We ran PBEsol+D3(BJ) on orthorhombic BeZnTeSe in Pmc2₁ and found that its directionally averaged hole effective mass (harmonic mean) is 0.372 mₑ.

We ran mTASK on rhombohedral BaAlGaB₂O₇ in R3 (remark: doubtful) and found that its directionally averaged hole effective mass (harmonic mean) is 6.630 mₑ.

We ran mTASK on monoclinic ordered Hf₀.₅Zr₀.₅Si₂C₃ in Cm and found that its directionally averaged hole effective mass (harmonic mean) is 0.821 mₑ.

When Hf2ZrSnS8 in Pm is calculated with r2SCAN+D3(BJ), the directionally averaged hole effective mass (harmonic mean) is 0.831 mₑ.

We ran SG4 on Li2H6SO3 in Amm2 and found that its directionally averaged hole effective mass (harmonic mean) is 1.190 mₑ.

When tetragonal KAg₂VO₄ in I4̄2m is calculated with r2SCAN, the directionally averaged hole effective mass (harmonic mean) is 1.074 mₑ.

When rhombohedral Rb₂InBiI₆ in R3 is calculated with r2SCAN, the directionally averaged hole effective mass (harmonic mean) is 0.158 mₑ.

When monoclinic ordered W₀.₅Mo₀.₅S₁.₅Se₀.₅ in C2/m is calculated with r2SCAN+rVV10, the directionally averaged hole effective mass (harmonic mean) is 0.778 mₑ.